Calculated properties

Fe2Pd8Au, (001) film, about 12 Å thick (on the ordered crystal's own axes) | HSE12s | electronic DOS in a window of about ±0.2 eV centered on the Fermi energy 0.289 states/eV per atom | electron spin polarization in an energy window around EF -38.82 % | largest on-site spin moment 4.010 Bohr magnetons